DFT results

HSE06 predicts that As-Se-S-Si glass (35 at.% Se, 18 at.% S and 8 at.% Si, balance As) (remark: a learned potential made the glass) has a calculated Eg excluding tail states of 2.372 eV. HSE06 gives Se-Ge-Si glass (37 at.% Ge and 8 at.% Si, balance Se) (remark: a learned potential made the glass) a calculated Eg excluding tail states of 2.074 eV. r2SCAN+D3 predicts that Se-Ge-Si glass (39 at.% Ge and 13 at.% Si, balance Se) (remark: a learned potential made the glass) has a calculated Eg excluding tail states of 1.499 eV. HSE06 gives Se-Ge-Si-As glass (32 at.% Ge, 14 at.% Si and 11 at.% As, balance Se) (remark: a learned potential made the glass) a calculated Eg excluding tail states of 1.782 eV. r2SCAN+D3 gives Te-As-Ge-Si glass (27 at.% As, 20 at.% Ge and 10 at.% Si, balance Te) (remark: a learned potential made the glass) a calculated Eg excluding tail states of 1.097 eV. HSE06 predicts that amorphous As31Si14Ge8Se47 (remark: a learned potential made the glass) has a calculated Eg excluding tail states of 2.290 eV. r2SCAN+D3 gives amorphous Ge18Se45.9Te36.1 (remark: a learned potential made the glass) a calculated Eg excluding tail states of 1.288 eV. HSE06 predicts that Te-Si-Ge glass (18 at.% Si and 9 at.% Ge, balance Te) (remark: a learned potential made the glass) has a calculated Eg excluding tail states of 1.508 eV.